Calculated properties

vdW-DF-cx predicts that orthorhombic TiSb₂P₂ (Amm2) (remark: doubtful: it includes the strain energy of another functional's geometry) has a ΔE_mix vs. Cmmm TiP₄ and Cmmm TiSb₄ of 30.38 meV atom⁻¹.